1. gas-phase dissociative electron attachment e⁻ + AlBr3(SMe2) → AlBr3⁻ + Me2S: PBE0-D3(BJ)//ωB97X-D3(BJ) (remark: not checked against measurements) 0 K thermochemical limit for the reaction -0.29 eV
2. gas-phase ion-pair formation e⁻ + HfEt(NMe2) → Hf(NMe2)⁺ + C2H5⁻ + e⁻: PBE0-D3(BJ)//ωB97X-D3(BJ) (remark: not checked against measurements; the spin-orbit correction may lower a closed shell slightly too much) 0 K thermochemical limit for the reaction 9.01 eV
3. the gas-phase dissociative electron attachment e⁻ + SnMe3(SiMe3) → SnMe2(SiMe3)⁻ + CH3: PBE0-D3(BJ)//ωB97X-D3(BJ) (remark: not checked against measurements) 0 K thermochemical limit for the reaction 1.25 eV
4. gas-phase dissociative ionization e⁻ + SiCl2(NCMe) → SiCl2⁺ + MeCN + 2 e⁻, NCMe: acetonitrile: B2GP-PLYP-D3(BJ)//ωB97X-D3(BJ) (remark: not checked against measurements) 0 K thermochemical limit for the reaction 9.95 eV